DFT results

borosilicate glass (BSG) with 4 B atoms per 15 Si atoms (Si30B8O72 cell), reaction Si-O + H2 → Si-H + H-O of one molecule with one Si-O bond, at the top of the reaction barrier for one typical 1.62 Å bond, first shell of attacked Si: 4 O, of departing O: 2 Si, starting angle at O 136° / r2SCAN+rVV10 (remark: the glass is a bond-switching model) / imaginary-mode wavenumber with the rest of the host held rigid: 915 cm^-1 / distance of the departing oxygen atom from the attacked silicon atom: 1.81 Å / separation between the Si under attack and the incoming molecule's attacking H: 1.65 Å / attacking hydrogen–transferred hydrogen separation: 1.23 Å / distance d(O–H) between the leaving and transferred atoms: 1.08 Å